Computed values

| Compound | Symmetry | Functional | Remark | Magnetic moment [Bohr magnetons per atom] |
|---|---|---|---|---|
| MnCoPd2Ge8 | I4mm | HSE06 | not the ground state | 0.4 |